DFT results

Calculations on 12H-Na2Ba6Cr2Ru2O17 with DFT-r2SCAN yield a magnitude of CQ(Cr) of 34.9 MHz, a max. NQR freq. (Cr) of 17.5 MHz, a Vzz(Ru) of -1.55 ×10²¹ V/m², an asymmetry parameter η of the Ru EFG tensor of 0.12, a magnitude of CQ(Ru) of 17.3 MHz and a max. NQR freq. (Ru) of 5.16 MHz.
With DFT-r2SCAN, we obtain for Ru2O2F3 (C2/c) an electron effective mass for density of states calculations of 5.4 m0, an effective density of states in the conduction band at 300 K of 3.2e+20 per cm³, a spacing of the two lowest conduction bands in the spin channel of the CBM of 0.00 eV, a mh of 1.6 m0, a valence-band density-of-states effective mass of 3.4 m0 and a VB effective density of states at 300 K of 1.6e+20 per cm³.
With r²SCAN with spin–orbit coupling, we obtain for C9H16N2O3 (P-1, No. 2) a valence-band spin splitting of 0.00 meV, a spin-splitting parameter α of the valence band of 0.00 eV Å, a SOC-induced conduction-band spin splitting of 0.00 meV and a conduction band spin splitting parameter αc of 0.00 eV Å.
With DFT-r2SCAN, we obtain for Ca2Ni15Zn2 (R-3m, No. 166) a formation energy of -0.09 eV atom⁻¹.
Calculations on Mg3Pt12Sn (P4/mmm, No. 123) with DFT-r2SCAN yield a cell volume per atom of 15.4 Å³/atom.
Calculations on Fe2NiPt (Pmmm, No. 47) with DFT-r2SCAN yield a ρλ along the worst axis of 8.98 ×10⁻¹⁶ Ω m² and a current spin polarisation P of 42 %.
Calculations on Ba3Yb2O5Te (P4/mmm, No. 123) with DFT-r2SCAN yield an in-plane electron effective mass m*ab of 9.6 m0.
With DFT-r2SCAN, we obtain for Sc2CrRu3 (P6_3/mmc, No. 194) a CIE L* of 83, an a* (CIELAB colour) of 2, a yellowness (b*) of 2 and a chroma (C*ab) of 3.
Calculations on C12H11IN2O (P-1, No. 2) with r²SCAN+rVV10 yield an average Bader charge of C of 0.24 e, an average Bader charge of H of 0.07 e, an average Bader charge of O of -1.26 e, an average Bader charge of N of -1.28 e and an average Bader charge of I of 0.10 e.
Calculations on Ba2MnO4 (I4/mmm, No. 139) with r²SCAN+U yield a G-modulus of 56.7 GPa, an elastic modulus of 145 GPa, a Poisson coefficient of 0.28, a ρ of 6.38 g/cm³, a bulk modulus −V(∂P/∂V) of 108 GPa and a universal elastic anisotropy index of 0.67.
Calculations on VP4O12 (Pbcn) with r²SCAN+U yield an average Bader charge of V of 2.36 e, an average Bader charge of P of 3.87 e and an average Bader charge of O of -1.49 e.
With DFT-r2SCAN, we obtain for Ni3Cu4Zn2 (C2/m) an elastic stiffness constant C46 of 2.1 GPa.